Calculated properties

Ru2Al3 (space group I4/mmm), vacancy-mediated migration of Ga, substituting for Ru, as a complex with a vacant Ru site
functional: DFT (r2SCAN)
remark: not checked against measurements; an upper bound; activation energies built on it missed their lab check
Em in the (001) plane: 3.41 eV
upper bound on the barrier to 3D long-range migration, Em: 6.57 eV
maximum saddle-point energy of the dopant-moving jumps, with the lowest dopant–vacancy pair as zero: 2.41 eV

α-Al2O3, Si substitutional on Al complexed with a C substitutional on O (SiAl–CO), C1 geometry, q = +1
functional: RPBE at r²SCAN's lattice
interatomic distance d_Si–O from the defect Si, averaged over 3 adjacent O atoms: 1.794 Å
C-Si bond distance at the defect site: 1.823 Å

an O vacancy near the interface of amorphous La2O3 on amorphous SiO2, 0.3 Å into the amorphous SiO2 from interface 1
functional: hybrid DFT (HSE06)
remark: one site in one model; a metastable level; this method missed its lab check
(+2/+1) charge transition level above the VBM of amorphous La2O3: 2.77 eV
(+1/0) charge transition level above the VBM of amorphous La2O3: 2.17 eV

B1 MgO, N substitutional on O complexed with a B substitutional on Mg (NO–BMg), charge +1, spin 1/2, about Cs symmetry, nucleus: O with 6 Mg at 2.08 to 2.18 Å, 2.93 Å from the atom with the most spin, mean of 2 alike
functional: r²SCAN on HSE06 geometries
remark: this charge is never the stable one; in a test radical the isotropic part was over 25% off the all-electron value
¹⁷O A_iso: -9.89 MHz
A_dip(¹⁷O) (A∥ = A_iso + 2A_dip): -8.87 MHz

H/Si(111) (H-capped everywhere but the reacting site), gain peak (mostly the Si-H stretch of SiH bonded to three Si) in the infrared difference spectrum (after less before, reacting groups only, field normal to the surface, 20 cm-1 line width) of the step SiH4(g) → SiH3* + H* (at two neighbouring top atoms (bare Si and bare Si)), 1.2 nm² per periodic cell
functional: r²SCAN+rVV10
remark: not checked against measurements; the product may have lower forms
ΔIIR gained per cell (equal-height single line): 11 km/mol

gas-phase dissociative electron attachment e⁻ + Mg(SiMe3)Cl → Mg(SiMe3)⁻ + Cl
functional: CCSD(T)//ωB97X-D3(BJ)
remark: not checked against measurements
thermochemical threshold Eth(0 K): 3.86 eV

thermal ALD cycle NiCl2/purge/CH3CH2I/purge/H2/purge for Ni growth on Ni(111), doses: 10 Pa for 2 s then 100 Pa for 10 s then 100 Pa for 10 s, with 5 s purges
functional: a mean-field microkinetic model on optB88-vdW//rev-vdW-DF2 (worse than guessing on published processes)
remark: this model missed its lab check; growth may be false or begin too cold, as the functionals may put it too far downhill
minimum temperature of the ALD window, scanned from 50 to 400 °C: 125 °C
maximum ALD window temperature in a 50–400 °C scan: 400 °C

4H-SiC, Mo substitutional on Si (MoSi), 4H polytype, charge -1, spin 3/2, on the quasi-cubic site of Si, about Cs symmetry, nucleus: Si with 4 C at 1.84 to 1.90 Å, 3.09 Å from the atom with the most spin, mean of 2 alike
functional: DD-PBE0 on HSE06 geometries
remark: the isotropic part lacks core polarization
Si-29 contact hyperfine constant: -21.9 MHz
²⁹Si anisotropic HFCC A_aniso (A∥ = A_iso + 2A_aniso): -0.77 MHz

fluorinated monoclinic HfO2(-111) at a coverage of 18.3 F nm⁻², one impact of a neutral 50 eV Xe atom, normally incident, aimed 1.14 Å from F at height 1.0 Å and 1.30 Å from Hf at depth 0.5 Å, substrate temperature 0 K, depths relative to the highest substrate atom, negative above it
functional: r²SCAN molecular dynamics
remark: one trajectory, not a mean
projectile depth d(t = 49.6 fs): -0.72 Å
projectile depth d(t = 53.7 fs): -0.55 Å
projectile depth d(t = 113.8 fs): 0.01 Å
projectile depth d(t = 221.5 fs): -1.72 Å
projectile depth d(t = 310.7 fs): -3.62 Å
projectile depth d(t = 370.5 fs): -4.91 Å

α-cristobalite SiO2(101) with 4.9 single Si-OH groups per nm², reaction O-VOCl2* + NH3 → O-VOCl(NH2)* + HCl (co-reactant's ligand exchange; following O-H* + VOCl3 → O-VOCl2* + HCl; the grafted V is bonded to one O of the surface), in-plane supercell area 1.63 nm²
functional: rev-vdW-DF2//r²SCAN+rVV10
remark: r2SCAN+rVV10 missed its lab check on barriers
Ea (relative to the adsorbed state): 1.10 eV
ETS relative to separated reactants: 0.27 eV
Ea,rev (from adsorbed products): 0.20 eV
Ea,overall incl. desorption (largest energy increase from any state to a later one): 1.36 eV

bare InAs(110), reaction H2O → OH* + H* (dissociative adsorption), 1.57 nm² cell
functional: r²SCAN+rVV10
TS distance between the H and As atoms that become bonded: 1.65 Å
TS distance between the O and In atoms that become bonded: 2.08 Å
d(H–O) at the TS (bond cleaved): 1.56 Å
lower limit of the transition-state imaginary frequency: 492 cm-1

reactant complex of the gas-phase protolysis MoH2Cp2 + HBr → MoHCp2Br + H2, total electron spin 0
functional: PBE0-D3(BJ)//ωB97X-D3(BJ)
remark: not checked against measurements
ΔH(298 K) relative to separated reactants: -40.3 kJ/mol